Calculated properties

Compound; Symmetry; Method; Remark; Highest-frequency Γ mode without LO–TO splitting [1/cm]
WReS4; P-6m2; r2SCAN+D3(BJ); without LO-TO splitting; 432
AgCo₂BO₄; No. 121; r2SCAN; "not the ground state; without LO-TO splitting"; 867